Computed values

formula & symmetry & system & functional & remark & result \\
\hline
4H-SiC & P63mc & As on Si's site next to interstitial H, in its lowest form at each charge & DD-r2SCAN & the pair may not be bound; its two charges lie on unlike sites or axes; not checked against measurements & transition level above valence band (+2/0) 1.49 eV; pressure coefficient of the transition level's height above the valence band (+2/0) 1 meV/GPa; pressure coefficient of the transition level's depth below the conduction band (+2/0) 2 meV/GPa \\
β-Si$_3$N$_4$ & - & Os-for-Si substitution, μ$_{tot}$(q = -1) = 1 μB, μ$_{tot}$(q = -2) = 0 μB, q = -1 in a metastable atomic configuration & HISS & one charge is never the lowest (negative U); the spin is unsure; this method missed its lab check & transition level above valence band (-1/-2) 2.41 eV; transition level below conduction band (-1/-2) 4.22 eV \\
gaseous InF3(CO) & - & name: carbonyltrifluoroindium & binary-encounter-Bethe (BEB) theory on Hartree-Fock orbitals with an ωB97M-V threshold & not checked against measurements & total electron-impact ionization cross section at 15 eV 0.102 Å²; total electron-impact ionization cross section at 20 eV 1.01 Å²; total electron-impact ionization cross section at 30 eV 3.51 Å²; total electron-impact ionization cross section at 50 eV 6.60 Å²; total electron-impact ionization cross section at 70 eV 7.99 Å²; total electron-impact ionization cross section at 100 eV 8.69 Å² \\
reactant complex of the gas-phase reaction HfCp2Cl2 + Si(OH)3(Si(OH)3) → Hf(Si(OH)3)Cp2Cl + SiCl(OH)3 & - & singlet; second reactant: a molecular model of an oxygen vacancy, which is an Si-Si bond; surface modeled: silica & ωB97X-D3(BJ) & - & Hf-Cl distance (bond that the reaction breaks) 2.62 Å; Hf-Cl Mayer bond order (bond that the reaction breaks) 0.63; Si-Si distance (bond that the reaction breaks) 2.32 Å; Si-Si Mayer bond order (bond that the reaction breaks) 0.89; Hf-Si distance (bond that the reaction forms) 3.72 Å; Hf-Si Mayer bond order (bond that the reaction forms) 0.00 \\
H2O adsorbed on Ru(10-15) & - & - & detailed balance with unit sticking on rev-vdW-DF2 & this method missed its lab check on binding energies & log10 of the desorption rate constant in s⁻¹ (200 °C) 6.6; log10 of the desorption rate constant in s⁻¹ (300 °C) 8.0; log10 of the desorption rate constant in s⁻¹ (400 °C) 9.0 \\
reaction Rh(acac)2* + O* → Rh(acac)* + CH3C(O)2CHC(CH3)O* on Rh(211) & - & acac: acetylacetonate & rev-vdW-DF2 & this method puts whole depositions too far uphill & reaction energy (each species adsorbed separately) 0.40 eV \\
amorphous-state AlOF & - & top Al atom (originally bonded to 4 F and 2 O) carrying 2 py (py = pyridine), rebuilt surface geometry, in-plane cell area 1.39 nm² & r2SCAN+rVV10 & a state may be metastable; crowded by its periodic images; one site of one small amorphous model & Bader charge of the Al atom 2.58 e; total Bader charge of the ligands 0.12 e; outward displacement of the Al atom 2.09 Å; length of the Al atom's shortest bond to the surface 1.79 Å; number of the Al atom's remaining bonds to the surface 2 \\
amorphous ternary oxide containing indium and zinc in a mole ratio of 1 to 1 & - & O atom (bonded to 3 In and 2 Zn; to 2 In and 2 Zn without the defect; 3.73 Å from the defect) at an O vacancy (charge 0; the missing O was bonded to 4 In; nearest metals In at 1.9 Å, In at 2.1 Å, In at 2.2 Å, In at 2.4 Å and Zn at 3.5 Å) & r²SCAN & not checked against measurements; a learned potential made the glass; it may ionize in a larger cell; with the core hole its sign may differ & initial-state O 1s binding-energy shift (relative to its element's mean in the defect-free film) -0.16 eV; initial-state O 1s binding-energy shift (relative to the same atom without the defect) 0.14 eV \\
glassy Ga$_2$O$_3$ & - & Ga atom (bonded to 4 O; 3.21 Å from the defect) at an O vacancy (charge +2; the missing O was bonded to 4 Ga; nearest metals Ga at 1.9 Å, Ga at 2.1 Å, Ga at 2.4 Å, Ga at 2.6 Å and Ga at 3.1 Å) & r²SCAN & not checked against measurements; a learned potential made the glass; without the cell's charged background, about 0.2 eV higher per unit of positive charge; with the core hole its sign may differ & initial-state Ga 1s binding-energy shift (relative to its element's mean in the defect-free film) -0.07 eV; initial-state Ga 1s binding-energy shift (relative to the same atom without the defect) -0.02 eV \\
reaction CO* → C* + O* on Al-terminated γ-TiAl(110) & - & - & harmonic transition-state theory on rev-vdW-DF2 & this method missed its lab check on barriers & log10 of the forward rate constant in s⁻¹ (200 °C) 9.3; log10 of the forward rate constant in s⁻¹ (300 °C) 9.9; log10 of the forward rate constant in s⁻¹ (400 °C) 10.3; log10 of the backward rate constant in s⁻¹ (300 °C, per site at unit coverages) -7.2; log10 of the reaction probability per collision from the gas (300 °C) 0.0 \\
reactant complex of the gas-phase ligand exchange Pt(MeCp)(CH3)3 + Al(CH3)2Cl → Pt(MeCp)(CH3)2Cl + Al(CH3)3 & - & singlet spin state & PBE0-D3(BJ)//ωB97X-D3(BJ) & not checked against measurements & enthalpy at 298 K relative to the separated reactants -24.6 kJ/mol \\
gas-phase ion-pair dissociation e⁻ + GeCl$_2$Br → GeCl$_2$⁺ + Br⁻ + e⁻ & - & - & ωB97M-V//ωB97X-D3(BJ) & not checked against measurements & thermochemical threshold energy at 0 K 8.16 eV \\
PtAl$_2$ & Fm$\bar{3}$m & O at an interstitial site & PBEsol & not checked against measurements & formation energy relative to that of O's most stable site (extreme Pt-rich limit, where a native defect costs no energy) 0.24 eV; formation energy relative to that of O's most stable site (extreme Al-rich limit, where a native defect costs no energy) 1.43 eV; formation energy relative to that of O's most stable site (chemical potentials midway between their two extremes) 0.84 eV \\
Si-Si bond oxidation by peracetic acid in water (Si cluster model SiH$_2$(OH)-SiH$_2$F) & - & 3 addl. explicit H2O, 1 M etchant, alt. path (not lowest found), stepwise oxidation & ωB97M-V/SMD//B3LYP-D4 & this method missed its lab check & Gibbs energy barrier at 25 °C (largest rise from the reactants or any minimum reached first) 72.6 kJ/mol \\
non-crystalline SiO$_2$ with 4.1 surface OH groups per square nanometer & - & reaction O-H* + Si(NCO)4 → O-Si(NCO)3* + HNCO, 1.45 nm² supercell & HSE06-D3(BJ)//r2SCAN+rVV10 & r2SCAN+rVV10 missed its lab check on barriers; one patch of a glass that a learned potential made; the slab has a lower form & transition-state energy (relative to the separated reactants) 0.24 eV \\
Mg_Al complexed with Hf_Al at the (11$\bar{2}$0) wall between 180° domains in wurtzite-structured AlN & - & armchair inversion domain wall, net defect charge 0, positions (0.333, 0.667, 0) and (-0.667, -0.333, 0) in the non-polar parent unit cell, 107 Å² of wall per defect pair & HSE06 on r2SCAN+rVV10 geometries & not checked against measurements & binding energy to the wall (positive if they attract) -0.002 eV; size of its energy difference between the two domains 0.000 eV \\
gaseous Nb(C9H20N3)(NMe2)4 (C9H20N3 has SMILES CCN=C([N-]C(C)(C)C)N(C)C) & - & from the crystal with space group P21/c, 4 formula units per primitive cell, hypothetical packing copied from the Ta analogue & r2SCAN on an unrelaxed geometry taken from a crystal & - & energy of the S = 1 state relative to the S = 0 state 216 kJ/mol \\
isolated Cu adatom on Cu(111) with 0.25 ML of Al substituted into the surface layer & - & - & transition-state theory on RPBE with r2SCAN+rVV10's prefactor & not checked against measurements; the added element's arrangement is assumed; only a scale, as the barrier is under 3 kT & rate per path of hopping in the easiest direction (100 °C) 1.5e+11 s⁻¹; rate per path of hopping in the easiest direction (250 °C) 3.2e+11 s⁻¹; rate per path of hopping in the easiest direction (400 °C) 4.8e+11 s⁻¹ \\
the gas-phase reaction Hf(NCO)4 → Hf(NCO)3 + NCO & - & - & a collision-limit estimate on r2SCAN-D4//PBE0-D3(BJ) & not checked against measurements & log10 of an upper bound on the high-pressure rate constant in s⁻¹ (200 °C) -37.6; log10 of an upper bound on the high-pressure rate constant in s⁻¹ (300 °C) -27.7; log10 of an upper bound on the high-pressure rate constant in s⁻¹ (400 °C) -20.7 \\
dissociative attachment process e + ZnCl(NC$_4$H$_8$) → Cl + Zn(NC$_4$H$_8$)⁻ in the gas phase & - & ligand: pyrrolidino & ωB97M-V//ωB97X-D3(BJ) & not checked against measurements & thermochemical threshold energy at 0 K 3.19 eV \\
clean (001) surface of C54-TiSi$_2$ & - & reaction Hacac → C5H7O2* + H* (by C-H scission, with further changes of bonds; Hacac = acetylacetone (enol)), surface cell area 1.57 nm², p = 10 Pa & transition-state theory on optB88-vdW//r2SCAN+rVV10 & r2SCAN+rVV10 missed its lab check on sticking probabilities; the slab has a lower form; with estimated vibrations & log10 of the rate constant of the reaction from the adsorbed state in s⁻¹ (250 °C) -0.8 \\
gas-phase reaction Cu(nacnac)(CO) → Cu(nacnac) + CO & - & nacnac: N,N'-dimethyl-2,4-pentanediiminato & a collision-limit estimate on ωB97M-V//PBE0-D3(BJ) & not checked against measurements & log10 of an upper bound on the high-pressure rate constant in s⁻¹ (200 °C) 4.9; log10 of an upper bound on the high-pressure rate constant in s⁻¹ (300 °C) 7.2; log10 of an upper bound on the high-pressure rate constant in s⁻¹ (400 °C) 8.7 \\
melt-quenched amorphous InGaZnO$_4$ (quench rate 3 K/ps) & - & O atom (bonded to 2 In, 1 Ga and 1 Zn; 3.24 Å from the defect) at an O vacancy holding one H (charge +1; as H on metal; the missing O was bonded to 3 In and 1 Zn; nearest metals Zn at 2.0 Å, In at 2.0 Å, In at 2.7 Å, In at 3.1 Å and Ga at 3.3 Å) & r²SCAN & not checked against measurements; a learned potential made the glass; without the cell's charged background, about 0.2 eV higher per unit of positive charge; with the core hole its sign may differ & initial-state O 1s binding-energy shift (relative to its element's mean in the defect-free film) 0.06 eV; initial-state O 1s binding-energy shift (relative to the same atom without the defect) 0.00 eV \\
Hf-substitutional Y in freestanding ML 1T-HfS$_2$ & - & - & dielectric-dependent range-separated hybrid r2SCAN & depends on the cell's size; such values missed their lab check & transition level above valence band (+1/0) 0.42 eV; transition level below conduction band (+1/0) 2.64 eV; transition level relative to the vacuum level (+1/0) -7.08 eV \\
Si (Fd-3m) doped with 1.85 at.% substitutional Ga (9.2×10²⁰ cm⁻³) & - & without spin-orbit coupling, periodic arrangement of neutral dopant atoms, undoped bulk r2SCAN cell dimensions & LAK on r2SCAN geometries & not checked against measurements & number of free holes per dopant 1 \\
He–Mn pair (neutral atoms, isolated) & - & most stable electronic state found, plus sign indicates excess positive charge on the Mn side & scalar-relativistic r2SCAN & - & dipole moment (0.05 Å apart) 0.68 D; dipole moment (0.07 Å apart) 0.85 D; dipole moment (0.1 Å apart) 0.63 D; dipole moment (0.125 Å apart) 0.55 D; dipole moment (0.15 Å apart) 0.50 D; dipole moment (0.2 Å apart) 0.46 D \\
CH$_3$O adlayer on the Si-terminated HfSi(210) surface (b < c < a) & - & surface cell area 1.07 nm² & rev-vdW-DF2 & not checked against measurements; the surface itself rearranges; at best metastable in rev-vdW-DF2; may be far too high, as forms that rebuild the surface were set aside & mean formation energy per adsorbate (12.2 per nm², against CH4(g), H2O(g) and H2(g)) 0.52 eV \\
Be–O pair (neutral atoms, isolated) & - & lowest-energy electronic solution found, vs. two non-interacting atoms & scalar-relativistic r2SCAN & not checked against measurements & interaction energy (1.2 Å apart) -4.410 eV \\
gas-phase reaction SeH(SMe) → Se + MeSH & - & - & transition-state theory on CCSD(T)//PBE0-D3(BJ) & not checked against measurements; the saddle lies below the separated products; the products need a change of spin & log10 of the high-pressure rate constant in s⁻¹ (200 °C) -3.7; log10 of the high-pressure rate constant in s⁻¹ (300 °C) -0.4; log10 of the high-pressure rate constant in s⁻¹ (400 °C) 1.9 \\
the gas-phase reaction Zn(OSiMe3)2 → Zn(OSiMe3) + OSiMe3 & - & - & PBE0-D3(BJ) & not checked against measurements & bond dissociation enthalpy at 298 K 412.3 kJ/mol; reaction entropy at 298 K and 1 bar 178 J/(mol K) \\
F⁻ formation via the gas-phase ion-pair process AlF + e → F⁻ + Al⁺ + e & - & - & r2SCAN-D4//ωB97X-D3(BJ) & not checked against measurements & thermochemical threshold energy at 0 K 9.70 eV \\
F occupying the oxygen site in amorphous 1:1:4 In-Ga-Zn oxide & - & O site, host d(O–Zn) = 1.91, 1.95, 1.96 Å and d(O–In) = 2.18 Å, E$_F$ = E$_{CBM}$, μ = ½E(F$_2$) and ½E(O$_2$) & DD-PBE0 & a learned potential made the glass; not checked against measurements; one site in one model; includes a lasting rearrangement of the glass & formation energy (charge -1) 0.73 eV \\